Calculated properties

bare RuAl (110) substrate, surface Ru atom (bonded to H, 6 Al and 4 Ru; level with the adsorbate-free surface's top heavy atom) beside intact adsorbed SiMe3(NMe2), 1.00 nm⁻² coverage by r2SCAN ΔSCF on r2SCAN+rVV10 geometries (remark: its lab check passed, but had no case like this) → core-level Ru 3d5/2 binding-energy shift (relative to the substrate's own line) -0.07 eV, initial-state part of the Ru 3d5/2 shift (relative to the substrate's own line) 0.04 eV, final-state (screening) part of the Ru 3d5/2 shift (relative to the substrate's own line) -0.11 eV